rev-vdW-DF2//r2SCAN+rVV10 predicts that a neutral Si atom on Ga's site in bare GaAs(110) surface (1.35 nm² surface cell) (remark: r2SCAN+rVV10 missed its lab check; may include the trapping of the dopant's carrier) has a segregation energy from the sixth atomic layer to the top atomic layer (negative if favourable) of -0.59 eV, a segregation energy from the sixth atomic layer to the second atomic layer (negative if favourable) of -0.38 eV, a segregation energy from the sixth atomic layer to the third atomic layer (negative if favourable) of -0.29 eV and a segregation energy from the sixth atomic layer to the fourth atomic layer (negative if favourable) of -0.17 eV.
HSE06 on r2SCAN geometries gives an O atom (bonded to 1 In, 1 Ga and 2 Zn; 3.18 Å from the defect) at an O vacancy holding one H (charge -1; as H on metal; the missing O was bonded to 2 In and 1 Zn; nearest metals Zn at 1.8 Å, In at 2.1 Å, In at 2.3 Å, In at 3.3 Å and In at 3.4 Å) in amorphous 2:1:3 indium-gallium-zinc oxide (remark: such values missed their lab check; a learned potential made the glass; metals trap two of the electrons, and in HSE06 such forms are almost never as stable as charge +1; includes a lasting rearrangement of the glass) a quadrupole coupling C_Q of ¹⁷O of -1.60 MHz.
harmonic transition-state theory on rev-vdW-DF2 predicts that the reaction Hf(N(CH3)2)* + H* → Hf* + HN(CH3)2* on Si-terminated HfSi(210) (axes b < c < a) (remark: this method missed its lab check on barriers; only an estimate, as no saddle converged) has a log10 of the backward rate constant in s⁻¹ (300 °C, per site at unit coverages) of 7.0.
ωB97X-D3(BJ) predicts that the gas-phase protolysis CuCl + CH3CH(CH3)OH → Cu(CH3CH(CH3)O) + HCl has a Cu-O distance (new bond in the first product) of 1.80 Å, a Cu-O Mayer bond order (new bond in the first product) of 0.83, a Hirshfeld charge on the Cu in the first product of 0.41 e, a H-Cl distance (new bond in the second product) of 1.28 Å and a H-Cl Mayer bond order (new bond in the second product) of 0.99.
transition-state theory on r2SCAN+rVV10 predicts that the reaction MoOCl4 → MoOCl2* + Cl* + Cl* (in which further bonds part too) on clean C54-TiSi2(001) surface (1.57 nm² surface unit cell, gas-phase pressure of 10 Pa) (remark: this method missed its lab check on sticking probabilities; a lower, reacted state exists; an upper limit; no saddle was found; other bonds change too; the slab has a lower form) has a log10 of the reaction probability per collision (250 °C) of 0.0.
HSE06 gives the H interstitial paired with an O self-interstitial in ferroelectric orthorhombic HfO2 (charge 0, spin 1/2, about C1 symmetry, nucleus: Hf with 8 O at 2.07 to 2.25 Å, 2.22 Å from the atom with the most spin) (remark: this charge is never the stable one; the electron may be partly the host's own; the isotropic part lacks core polarization) a principal ¹⁷⁷Hf hyperfine value (smallest in size) of -20.1 MHz, a principal ¹⁷⁷Hf hyperfine value (middle in size) of -21.3 MHz and a principal ¹⁷⁷Hf hyperfine value (largest in size) of -23.8 MHz.
r2SCAN-D4//ωB97X-D3(BJ) predicts that gaseous WF5(NEtMe) (name: (ethylmethylamido)pentafluorotungsten) (remark: not checked against measurements) has a vertical ionization energy of 9.71 eV, a vertical electron affinity of 1.78 eV, an adiabatic electron affinity of 2.20 eV and an anion vertical detachment energy of 2.52 eV.
HSE06-D3(BJ)//r2SCAN+rVV10 with a CCSD(T) cluster correction gives the etch step (*O)SiF3 + CF4(g) → *OCF3 + SiF4(g) (CF4 breaking the last Si-O back bond; once the site has reacted with 2 HF) on fluorine-covered α-cristobalite SiO2(101) at 4.9 F atoms/nm² (1.63 nm² surface cell) (remark: r2SCAN+rVV10 missed its lab check on barriers) an activation barrier (from the adsorbed state) of 3.87 eV, a transition-state energy (relative to the separated reactants) of 3.77 eV, a reverse barrier (from the adsorbed products) of 3.96 eV and an overall barrier (largest rise from any state to a later one, desorption included) of 3.87 eV.
r2SCAN + Boltzmann transport predicts that L10 TiGa (remark: this method missed its lab check) has a phonon-limited resistivity at 295 K (along a) of 11.8 μΩ cm, a phonon-limited resistivity at 295 K (along c) of 26.4 μΩ cm and a phonon-limited resistivity at 295 K (averaged over directions) of 14.4 μΩ cm.
ωB97M-V//ωB97X-D3(BJ) predicts that the TiF2⁻ + H dissociation channel of isolated TiHF2⁻ (remark: not checked against measurements) has a dissociation energy at 0 K of 2.85 eV.
r2SCAN gives the C interstitial in zinc-blende BP (charge state +1, 1 unpaired electron) an on-site force constant of C (softest direction) of 6.2 eV/Å², an on-site force constant of C (intermediate direction) of 35.0 eV/Å² and an on-site force constant of C (stiffest direction) of 44.3 eV/Å².
r2SCAN predicts that clean Al-terminated Ru2Al3(001) surface (Os2Al3-type structure) ((Ru) subsurface layer 1.26 Å below the top layer as cut, p(1×1) cell) (remark: not checked against measurements) has a fraction of electrons reflected into another band of 0.00.
rev-vdW-DF2 gives the reaction Al(N(CH3)2)2(Me-amd)* → Al(N(CH3)2)2* + Me-amd* on Al-terminated RuAl(100) (Me-amd: N,N'-dimethylacetamidinate) (remark: the saddle is mainly another motion than the bond's breaking) a Al-N distance in the transition state (breaking bond) of 3.02 Å, a magnitude of the transition state's imaginary frequency (rigid slab) of 43 cm-1, a net Bader charge on the adsorbate in the transition state of -0.74 e and a zero-point correction to the forward barrier of -0.06 eV.
PBEsol gives CaPtGe (Pnma) (r2SCAN structure, axes b < a < c) a ballistic conductance per area (across the (111) plane) of 0.458 ×10¹⁵ S/m².
HSE06 on r2SCAN+rVV10 geometries predicts that a free-standing (100) film of 4 cation layers cut from rock salt (Fm-3m) MgO (bare) (remark: this method missed its lab check; the k-mesh can miss a band edge) has an ionisation energy (from the bulk band edge, mean of both faces) of 6.06 eV.
transition-state theory on r2SCAN+rVV10 predicts that the reaction [C5H9O2]* + MoO2Cl2 → Cl* + [C5H9O2]MoO2Cl* at a full inhibitor layer of pivalic acid (bound by tBuCOOH → C5H9O2* + ½ H2; 3.9 per nm²), less one molecule per cell, on clean TiN (100) facet (1.78 nm² surface unit cell, gas-phase pressure of 10 Pa) (remark: not checked against measurements; a higher saddle may lie on the way; an unconfirmed saddle; other bonds change too; the adsorbed precursor is ionized, so this holds only at about one per cell; the product can fall back, so it assumes a further step that takes 1 s; with estimated vibrations) has a log10 of the net rate per site in s⁻¹, ignoring competing reactions (250 °C) of -20.4, a log10 of the net rate per site in s⁻¹, ignoring competing reactions (400 °C) of -19.3 and a log10 of the net rate per site in s⁻¹, ignoring competing reactions (550 °C) of -18.5.
r2SCAN+rVV10 + harmonic transition-state theory on rescaled rev-vdW-DF2 geometries and vibrations gives subsurface N migration toward the (110) surface of W (5.3 at./nm² of adsorbed N (3 per simulation cell), weakest-bound atom migrating from the deeper (2.15–4.3 Å) to the shallower (≤ 2.15 Å) subsurface region, most stable site in each, others as surface spectators) (remark: not checked against measurements) a log10 of the rate constant in s⁻¹ (200 °C) of -1.1, a log10 of the rate constant in s⁻¹ (300 °C) of 1.4 and a log10 of the rate constant in s⁻¹ (400 °C) of 3.1.
ωB97M-V without VV10//ωB97X-D3(BJ) gives gaseous BH2(NH2) (name: aminoborane) (remark: not checked against measurements) a mean static electronic polarizability of 3.96 Å³.
r2SCAN+rVV10 gives wurtzite Al0.67Sc0.33N with 8.33% La on the cation sublattice (zero pressure, one Al28Sc16La4N48 SQS, single-domain state) (remark: this method missed its lab check) a piezoelectric constant d33 of 20.1 pm/V, a piezoelectric constant d31 of -7.8 pm/V, a piezoelectric constant d15 of -5.4 pm/V and a piezoelectric constant d33,f of a clamped film (along c) of 11.23 pm/V.
r2SCAN-D4//PBE0-D3(BJ) gives the gas-phase reaction GeCl(OiPr)3 → GeCl(OiPr)2 + OiPr (remark: not checked against measurements) a bond dissociation enthalpy at 298 K of 348.8 kJ/mol.
PBEsol (partly with r2SCAN force constants) + T-matrix and Boltzmann transport gives Zn on Ge's site in diamond-cubic Ge (Fd-3m) (charge -2, no free-carrier scattering, 1e20 defects/cm³) (remark: the same calculation in r2SCAN missed its lab check on dopants that give free carriers; the host's gap nearly or wholly closes in this functional; sensitive to a small gap between the defect's levels) a lattice thermal conductivity at 300 K (free paths limited by boundaries to 20 nm) of 6.26 W/(m K), a lattice thermal conductivity at 300 K (free paths limited by boundaries to 100 nm) of 12.2 W/(m K) and a lattice thermal conductivity at 300 K (free paths limited by boundaries to 1000 nm) of 21.6 W/(m K).
harmonic transition-state theory on optB88-vdW//rev-vdW-DF2 predicts that the reaction Al(CH2CHCH2)(C2H5)2* → Al(CH2CHCH2)(C2H5)* + C2H5* on Al/Co-terminated CoAl(110) (remark: the same calculation in rev-vdW-DF2 missed its lab check on barriers; a bond is so stretched that an adsorbate may be little more than its pieces; close to its periodic image, so may depend on the cell's size; the barrier may be far too high, as the path may not begin at the reactant's lowest pose; the path may not begin at the reactant's pose) has a log10 of the forward rate constant in s⁻¹ (200 °C) of 6.5, a log10 of the forward rate constant in s⁻¹ (300 °C) of 7.3 and a log10 of the forward rate constant in s⁻¹ (400 °C) of 7.8.
HSE06 predicts that a Si dangling bond (backed by two Si and one O) near the interface of SiO2 on Si(001) under 1.5% biaxial tension (at a depth of 0.8 Å in the Si from interface 2) (remark: one site in one model; one charge is only metastable; this method failed its lab check) has a vertical level above valence band of Si (charge -1 to 0) of 0.82 eV, a relaxation energy after the vertical transition (charge -1 to 0) of 0.41 eV and a mass-weighted displacement ΔQ between the charge states (0/-1) of 6.1 amu^½ Å.
ωB97M-V without VV10//ωB97X-D3(BJ) predicts that gaseous SiFCl2I (name: dichlorofluoroiodosilane) has a dipole moment of 0.82 D.
B3LYP-D4/C-PCM with 12 explicit outer waters gives [Ga(C4H3O6)(H2O)3] dissolved in water (octahedral, singlet, ligand bound by 1 alcohol O and 2 carboxyl O, protonated at alcohol O; ligand, in any protonation state: L-tartrate) a mean bond length from Ga to the ligand's alcohol O of 1.912 Å, a mean bond length from Ga to the ligand's carboxyl O of 2.035 Å, a mean bond length from Ga to water of 2.000 Å, a number of hydrogen bonds donated to the outer waters of 5 and a number of hydrogen bonds accepted from the outer waters of 5.
r2SCAN+rVV10//rev-vdW-DF2 predicts that the reaction Ru(C2H5)Cp(CO)* → Ru(C2H5)(Cp)* + CO* on Ru(0001) (remark: this method puts whole depositions too far uphill) has a reaction energy (each species adsorbed separately) of -0.10 eV.
r2SCAN-D4//ωB97X-D3(BJ) gives the appearance of Br⁺ from gaseous WBr2 under electron impact (co-products: WBr + 2 e⁻) (remark: not checked against measurements) a thermochemical threshold energy at 0 K of 15.76 eV.
PBE0-D3(BJ)/SMD//B3LYP-D4 gives aqueous-phase Si–Ge bond scission by OH⁻ in the Si(OSiH3)(GeH3)2-GeH3 model cluster for SiGe under native oxide (3 additional explicit H₂O, etchant at 1 mol L⁻¹, associative reaction path) (remark: this method missed its lab check; the change with temperature is unreliable; rough, as its top isn't a saddle; ωB97M-V's barriers for Ge and SiGe are far above those from measured etch rates) a log10 of the Eyring rate per bond in s⁻¹ (80 °C, 1 mol/L of etchant) of 5.5.
r2SCAN-D4//ωB97X-D3(BJ) gives the gas-phase dissociative ionization e⁻ + nPrOH → CH3CH2CHOH + H⁺ + 2 e⁻ (parent molecule: 1-propanol) a thermochemical threshold energy at 0 K of 17.39 eV.
HSE06 gives Au on Si's site in β-Si3N4 (P63/m) (net spin 2 μB at charge +1 and 1 μB at charge 0) (remark: the spin is unsure) a transition level above valence band (+1/0) of 0.35 eV and a transition level below conduction band (+1/0) of 5.42 eV.
ωB97M(2)//PBE0-D3(BJ) predicts that the gas-phase reaction NiCl2(CO) → NiCl2 + CO (remark: this method missed its lab check; a ground state's spin is unsure) has a bond dissociation enthalpy at 298 K of 62.1 kJ/mol.
ωB97M-V//ωB97X-D3(BJ) predicts that the reactant complex of the gas-phase abstraction Ru(cymene)(chd) + H → Ru(cyclo[C(CH(CH3)2)CHCHC(CH2)CHCH])(chd) + H2 (doublet; chd: 1,3-cyclohexadiene, cymene: p-cymene) (remark: not checked against measurements) has an enthalpy at 298 K relative to the separated reactants of 0.6 kJ/mol.